DFT results

AuAg(11-20) (R-3m), 8.8 Å slab; WC; D(E) averaged from about 0.2 eV below to about 0.2 eV above EF: 0.327 states/eV per atom
GeBiSbTe4 (R3m), neutral Sb_i center, 28-atom cell, μi = μi(pure element); DFT-LDA (remark: doubtful: it includes the strain energy of another functional's geometry); defect formation energy: 2.10 eV
MgHgZnTe3(100) (Imm2), 8.9 Å slab; MACE-MPA-0 (machine-learned potential); surface formation energy: 0.17 J m-2
ordered Hf0.25Zr0.25Ti0.5Si2 (Cm), Ta_Ti center, 25% Ta-doped; r2SCAN+D3(BJ)-ATM; D(E) averaged from about 0.4 eV below to about 0.4 eV above EF: 0.293 states/eV per atom
ordered InSe0.5S0.5 (R3m); PET-OMAD-S+D3(BJ) (machine-learned potential); average volume per atom: 25.9 Å3/atom
Sc2GaAl3N6 (C2/m); DFT (PBE); formation enthalpy: -1.10 eV per atom
C49 TiSi2, neutral V_Si center (8-fold site), Si-rich environment, 30 atoms per supercell; DFT-LDA (remark: doubtful: it includes the strain energy of another functional's geometry); defect formation energy: 1.61 eV
ZrNbN2(11-20) (P-6m2), 4.6 Å slab; r2SCAN+rVV10; D(E) averaged from about 0.2 eV below to about 0.2 eV above EF: 0.721 states/eV per atom